Computed values

WC run on SrFeO2 [P4/mmm], +0.8% biaxial strain in the (001) plane finished: net magnetization = 0.75 μB per atom
DFT-PBE run on tetragonal MnFeNi6 [P4/mmm, No. 123], biaxially strained by -0.5% in the (001) plane finished: net magnetization = 1.24 μB per atom